crystal; symmetry; system; method; result
BaAg3Sb2; P-1, no. 2; neutral nitrogen at an interstitial site (N_i), 24-atom supercell; HSE06; density of states N(E) averaged over approximately E_F ± 0.4 eV 0.167 states/eV per atom
Mo10Si5P; C2; neutral Si-on-Mo antisite (6-fold site), 32-atom cell; WC; density of states N(E) averaged over approximately E_F ± 0.4 eV 0.715 states/eV per atom
ErNi2P2; I4/mmm, no. 139; -; HSE06; "density of states N(E) averaged over approximately E_F ± 0.4 eV 0.216 states/eV per atom; spin polarisation in the vicinity of the Fermi level 1.43 %; maximum local spin moment 3.005 μ_B"
TiW2Al5; P4/mmm; neutral Al-on-W antisite (next to 12 Al), 32-atom cell; r²SCAN+SOC; density of states N(E) averaged over approximately E_F ± 0.4 eV 0.475 states/eV per atom